Calculated properties

When the (Zr_{Al}–N_{O}) defect complex in α-Al₂O₃ (R3̄c, no. 167) (charge -1, spin 1/2, about C1 symmetry, nucleus: O with 3 Al at 1.81 to 2.04 Å and 1 Zr at 2.22 Å, 2.22 Å from the atom with the most spin) is calculated with PBEsol on HSE06 geometries (remark: the sign means little, as η is near 1), the quadrupole coupling eQVzz/h of ¹⁷O is 2.36 MHz.
When the (W_{Hf}–Ga_{Hf}) defect complex in ordered Hf₀.₅Zr₀.₅O₂ (Pc, no. 7) (polar orthorhombic phase, Hf and Zr in alternate (001) planes, charge -1, spin 1, about C1 symmetry, nucleus: O with 1 W at 2.05 Å, 1 Hf at 2.11 Å and 1 Zr at 2.15 Å, 2.05 Å from the atom with the most spin) is calculated with r2SCAN on HSE06 geometries, the quadrupole coupling eQVzz/h of ¹⁷O is 2.52 MHz and the net spin on the atom (in its Voronoi cell) is 0.079 electrons.